First-principles data

Compound, Space group, Case, Functional, Remark, Surface energy γ [J m-2]
Hf4NbN4, I4/m, "(001) surface, 6.8 Å film", hybrid DFT (HSE06), doubtful: it includes the strain energy of another functional's geometry, 1.74
tetragonal Pd2Ca2Sr, P4/mbm, "(100)-oriented surface, 3.9 Å film", MACE-MPA-0 (machine-learned potential), -, 0.56
NaO2Cl, C2/c, "(001) surface, 11.4 Å film", DFT (r2SCAN), -, 0.23
monoclinic ordered Ga0.7Al0.3, C2/m, "(100)-oriented surface, 22.2 Å film", HSE12s, doubtful: it includes the strain energy of another functional's geometry, 0.75
monoclinic NiPt2Mg8, C2/m, "(110)-oriented surface, 12.8 Å film", MACE-MPA-0 (machine-learned potential), -, 0.90
tetragonal GaZn2AgO4, I-42m, "(100)-oriented surface, 4.8 Å film", DFT (PBEsol), -, 1.24
tetragonal NiTaHf2, P4/mmm, "(110)-oriented surface, 6.6 Å film", r2SCAN+rVV10, -, 2.25
orthorhombic AlPd5Mg2, Pbam, "(100)-oriented surface, 10.8 Å film", vdW-DF2, doubtful: it includes the strain energy of another functional's geometry, 1.11
α-HgNa, -, "(001)-oriented surface, 7.7 Å film", r2SCAN+D4, doubtful: it includes the strain energy of another functional's geometry, 0.39
tetragonal AlAu4Y5, P4/mmm, "(110)-oriented surface, 5.0 Å film", r2SCAN+SOC, -, 1.10
monoclinic Zn3Be2SSe4, Cm, "(010)-oriented surface, 7.6 Å film", r2SCAN+SOC, doubtful: it includes the strain energy of another functional's geometry, 0.42
TiMnCoGe, F-43m, "(110) surface, 4.1 Å film", DFT (r2SCAN), doubtful: it includes the strain energy of another functional's geometry, 1.73
hexagonal TlYSeTe, P-6m2, "(11-20)-oriented surface, 8.4 Å film", hybrid DFT (HSE06), -, 0.44
V5W2Cr, I4/mmm, "(100) surface, 4.2 Å film", DFT (PBEsol), -, 3.07
trigonal Co2RhMo, P3m1, "(11-20)-oriented surface, 4.0 Å film", DFT-LDA, doubtful: it includes the strain energy of another functional's geometry, 3.17
rhombohedral Al2Co2Ti, R3m, "(11-20)-oriented surface, 4.1 Å film", DFT (r2SCAN), doubtful: it includes the strain energy of another functional's geometry, 1.75